amorphous Ga-Zn oxide (Ga:Zn = 5:1), 14 O atoms (those within 4 Å of the defect) at an O vacancy (charge +2; the missing O was bonded to 4 Ga; nearest metals Ga at 2.0 Å, Ga at 2.1 Å, Ga at 2.3 Å, Ga at 2.4 Å and Ga at 3.6 Å)
functional: DFT-r2SCAN
remark: not checked against measurements; a learned potential made the glass; without the cell's charged background, about 0.2 eV higher per unit of positive charge
mean initial-state O 1s binding-energy shift (relative to the same atoms without the defect): 0.19 eV

amorphous indium gallium zinc oxide with an atomic ratio of In:Ga:Zn = 2:1:3, 12 O atoms (those within 4 Å of the defect) at an O vacancy holding one H (charge +1; as H on metal; the missing O was bonded to 2 In, 1 Ga and 1 Zn; nearest metals Ga at 1.7 Å, In at 2.2 Å, In at 2.5 Å, Zn at 2.5 Å and Ga at 3.2 Å)
functional: DFT-r2SCAN
remark: not checked against measurements; a learned potential made the glass; without the cell's charged background, about 0.2 eV higher per unit of positive charge
mean initial-state O 1s binding-energy shift (relative to the same atoms without the defect): 0.13 eV

In-Zn-O in the amorphous phase (In:Zn at. ratio 2:1), 14 O atoms (those within 4 Å of the defect) at an O vacancy holding one H (charge -1; as H on metal; the missing O was bonded to 3 In and 1 Zn; nearest metals In at 1.9 Å, In at 2.1 Å, In at 2.6 Å, Zn at 2.7 Å and In at 2.9 Å)
functional: DFT-r2SCAN
remark: not checked against measurements; a learned potential made the glass; it may ionize in a larger cell; metals trap two of the electrons, and in HSE06 such forms are almost never as stable as charge +1; without the cell's charged background, about 0.2 eV higher per unit of positive charge
mean initial-state O 1s binding-energy shift (relative to the same atoms without the defect): -0.08 eV

amorphous Ga-Zn oxide (Ga:Zn = 1:1), 15 O atoms (those within 4 Å of the defect) at an O vacancy holding one H (charge -1; as H on metal; the missing O was bonded to 2 Ga and 1 Zn; nearest metals Zn at 1.7 Å, Ga at 1.7 Å, Ga at 2.1 Å, Zn at 3.4 Å and Ga at 3.5 Å)
functional: DFT-r2SCAN
remark: not checked against measurements; a learned potential made the glass; metals trap two of the electrons; without the cell's charged background, about 0.2 eV higher per unit of positive charge
mean initial-state O 1s binding-energy shift (relative to the same atoms without the defect): -0.10 eV